Calculated properties

Formula; Symmetry; Case; Functional; Remark; Result
single interstitial Ir atom in a-La2Si2O7; -; charge state +3, ground-state site in each structural model, averaged over models; r2SCAN; a learned potential made the glass; "Bader charge of Ir 1.28 e; N↑ − N↓ 1 μB"
single interstitial Ir atom in a-Na2Si2O5; -; charge state +1, ground-state site in each structural model, averaged over models; r2SCAN; a learned potential made the glass; "Bader charge of Ir 0.42 e; N↑ − N↓ 0.0 μB"
single interstitial Ir atom in a-Y2O3; -; charge state +2, ground-state site in each structural model, averaged over models; r2SCAN; a learned potential made the glass; "Bader charge of Ir 0.76 e; N↑ − N↓ 1 μB"
Nb2N; P-31m; interstitial Ir; r2SCAN; -; "Bader charge on Ir -1.44 e; Ir magnetic moment 0 μB; relaxation volume 19.4 Å3; nearest Ir–Nb separation 2.30 Å; nearest Ir–N separation 2.38 Å"
orthorhombic titanium monosilicide (TiSi); #62; Ir diffusion via vacancies, Ti-site substitution plus Ti vacancy, b < c < a cell convention; r2SCAN; -; "net Bader charge of the Ir atom in the transition state -1.21 e; m_Ir at the TS 0 μB; transition-state relaxation volume 0.9 Å3; closest Ir-Si contact in the saddle-point configuration 2.44 Å; closest Ir-Ti contact in the saddle-point configuration 3.00 Å"
4H-silicon carbide; -; Ir_i, 4H polytype, charge -1, atom: Ir with 4 C at 2.02 to 2.24 Å and 6 Si at 2.15 to 2.59 Å, part of the defect; r2SCAN; -; net Bader charge on Ir in the ground state -1.29 e
clean Ir(111); -; "surface Ir atom (bonded to 9 Ir, and to W of the adsorbate; level with the adsorbate-free surface's top heavy atom) beside intact adsorbed WOCl4, θ = 0.98 nm⁻²"; r²SCAN on r²SCAN+rVV10 geometries; "partly dissociated, with a bond stretched by over 18%; at best metastable, as a reacted form is lower"; "net Bader charge of the iridium atom in the ground state -0.23 e; net Bader charge of the core-ionized iridium atom, core-hole charge included -0.37 e"
trigonal Ni2Al3; #164; Ir diffusion via vacancies, substitutional on the Al site, paired with V_Al; r2SCAN; -; "net Bader charge of the Ir atom in the transition state -2.35 e; m_Ir at the TS 0 μB; transition-state relaxation volume -6.1 Å3; closest Ir-Al contact in the saddle-point configuration 2.35 Å; closest Ir-Ni contact in the saddle-point configuration 2.53 Å"
NiSi2; Fm-3m; added Ir atom, having taken the site of one Ni, which it pushed off; r2SCAN; -; "Bader charge on Ir -2.28 e; Ir magnetic moment 0 μB; relaxation volume 12.4 Å3; nearest Ir–Si separation 2.42 Å; nearest Ir–Ni separation 2.81 Å"
extra Ir atom in porous organosilicate glass (SiCOH) with two methyl groups to three Si; -; charge state +1, ground-state site in each structural model, averaged over models; r2SCAN; the glass is a bond-switching model; "Bader charge of Ir 0.09 e; N↑ − N↓ 0.0 μB"